Formula  Symmetry  System  Theory  Result
La8P3Se5  R-3m  -  r2SCAN+rVV10  mean atoms-in-molecules (AIM) charge on La 1.61 e; mean atoms-in-molecules (AIM) charge on P -1.89 e; mean atoms-in-molecules (AIM) charge on Se -1.45 e
TiRhSn  P-62m  119Sn Mössbauer spectrum  r2SCAN  δ(Sn) relative to CaSnO₃ or SnO₂ 1.51 mm/s; Mössbauer quadrupole splitting of tin -1.11 mm/s; electric field gradient Vzz at Sn 13.3 ×10²¹ V/m²
Pb₂OsF₈  P1̄  -  r2SCAN+rVV10  electron density-of-states effective mass 29 m_e; effective conduction band density of states (300 K) 3.9e+21 cm⁻³; energy separation to the next conduction band of the same spin 0.00 eV; effective mass of holes 42 m_e; mh* (∥ layers) 36 m_e; DOS effective mass m*_DOS (holes) 19 m_e
CoNi₂Ir₃  C2/m  -  r2SCAN  mean atoms-in-molecules (AIM) basin volume for Co 10.0 Å^3; mean atoms-in-molecules (AIM) basin volume for Ni 10.4 Å^3; mean atoms-in-molecules (AIM) basin volume for Ir 15.3 Å^3
MnIn₃O₆  R3̄  -  r2SCAN+U  magnetic moment per atom 0.40 μ_B/atom
CaMg₉Zn₃  C2/m  -  r2SCAN  volume 21.2 Å³/atom
NpOS  P4/nmm  -  r2SCAN  N(EF) including spin-orbit coupling 0.05 per eV per atom
Ti3Au2In3  P-62m  -  r2SCAN  Ti 3d partial density of states at the Fermi level per eV per Ti atom 1.13; Au 5d partial density of states at the Fermi level per eV per Au atom 0.10; In 5s partial density of states at the Fermi level per eV per In atom 0.043; In 5p partial density of states at the Fermi level per eV per In atom 0.21